DFT results

| compound | space group | system | functional | result |
|---|---|---|---|---|
| Ni-Ag-Cu-In compound Ni₃AgCuIn | #187 | at 10 GPa | DFT-r2SCAN | D(E) averaged from about 0.2 eV below to about 0.2 eV above EF 0.563 states/eV per atom |
| tin titanium carbide (SnTiC₂) | #166 | - | DFT-PBEsol | D(E) averaged from about 0.2 eV below to about 0.2 eV above EF 0.215 states/eV per atom; ⟨vF⟩ 5.111 10⁵ m/s |